With r2SCAN, we obtain for CaY₇Si₃O₁₆(AsO₄) (P1) a net magnetic moment μ of 0.00 μB/atom. Calculations on Ir3GeSi2 (Pnma) with r2SCAN yield a net magnetic moment μ of 0.00 μB/atom. With r2SCAN+rVV10, we obtain for GeS₂ (Pm) a net magnetic moment μ of 0.00 μB/atom. With r2SCAN, we obtain for Lu5Co6Ni5 (R-3m) (remark: the magnetic order is undecided) a net magnetic moment μ of 0.47 μB/atom. Calculations on Pt₃GeBi₅ (P31m) with r2SCAN+rVV10 yield a net magnetic moment μ of 0.00 μB/atom. Calculations on Zr4SiCN4 (R3m) with r2SCAN yield a net magnetic moment μ of 0.00 μB/atom. Calculations on Zr₄SnB₂N₂ (Pmmn) with r2SCAN yield a net magnetic moment μ of 0.00 μB/atom. With r2SCAN+rVV10, we obtain for Ca₂ZnSb₂ (I-42d) a net magnetic moment μ of 0.00 μB/atom.